Q: What does r²SCAN give for TlCuCrS3 (space group P21/m)?
A: The distance between the nearest copper and sulfur atoms is 2.26 angstrom, the distance between the nearest chromium and sulfur atoms is 2.37 angstrom and the distance between the nearest thallium and sulfur atoms is 3.11 angstrom.

Task: estimate the r²SCAN result for In2Zr2TiS6 (space group C2/m, No. 12).
Answer: distance between the nearest titanium and sulfur atoms 2.50 angstrom, distance between the nearest zirconium and sulfur atoms 2.56 angstrom and distance between the nearest indium and sulfur atoms 3.09 angstrom

Q: What does r²SCAN give for garnet-type Ca3In2Ge3O12?
A: The distance between the nearest germanium and oxygen atoms is 1.77 angstrom, the distance between the nearest indium and oxygen atoms is 2.15 angstrom and the distance between the nearest calcium and oxygen atoms is 2.43 angstrom.

Q: What does r²SCAN give for CoPd (space group Pmma, No. 51)?
A: The closest Co–Co contact distance is 2.58 angstrom and the distance between the nearest cobalt and palladium atoms is 2.60 angstrom.

Q: What does r²SCAN+rVV10 give for Ag2Sn3Br8 (space group C2/m)?
A: The distance between the nearest silver and bromine atoms is 2.64 angstrom and the distance between the nearest tin and bromine atoms is 2.92 angstrom.

Q: What does r²SCAN+U+rVV10 give for RbNiAsBr6 (space group P312)?
A: The distance between the nearest nickel and bromine atoms is 2.56 angstrom, the distance between the nearest arsenic and bromine atoms is 2.65 angstrom and the distance between the nearest rubidium and bromine atoms is 3.37 angstrom.

Task: estimate the r²SCAN result for Tl2AlCr2S6 (space group C2/m, No. 12).
Answer: distance between the nearest aluminum and sulfur atoms 2.40 angstrom, distance between the nearest chromium and sulfur atoms 2.40 angstrom and distance between the nearest thallium and sulfur atoms 3.08 angstrom

Task: estimate the r²SCAN result for Sr2Zn5Ge3 (space group P4mm).
Answer: distance between the nearest zinc and germanium atoms 2.54 angstrom, closest Ge–Ge contact distance 2.56 angstrom, closest Zn–Zn contact distance 2.56 angstrom and distance between the nearest strontium and germanium atoms 3.26 angstrom